Simulation summary

r2SCAN+rVV10 gives V_O near an interface of HfO₂/SiO₂/Si(001) (1.1 Å into the amorphous HfO2 from interface 2, the first interface of SiO2 with HfO2, total charge 0, reaction: the O vacancy + H2 → 2 H on its cations) (remark: one path at one site in one model; the start was held apart, and is no minimum; the H2 is bound to the site; not checked against measurements) an IS energy referenced to the separated reactants, neutral site and gas-phase H₂ of 0.63 eV.

optB88-vdW//rev-vdW-DF2 predicts that SiCl(CH₃)₂* dissociation into SiClCH₃* and CH₃* on Ni(111) (remark: the same calculation in rev-vdW-DF2 missed its lab check) has a transition-state energy relative to the adsorbed reactant of 0.62 eV.

optB88-vdW//rev-vdW-DF2 gives the reaction TiCp(NH)* → Ti(NH)* + (Cp)* on N/Ti-terminated TiN(100) (remark: this method puts whole depositions too far uphill) a reaction energy relative to isolated adsorbed species, without coadsorbate interactions of 1.86 eV.

rev-vdW-DF2 gives CH₃CH₂C(O)CCHC* on Mo(110) a net charge of the adsorbed species by Bader analysis of -2.09 e, a Δφ on adsorption at 1.12 nm² per adsorbate of -0.49 eV and an ω_max of the adsorbate (harmonic) of 3019 1/cm.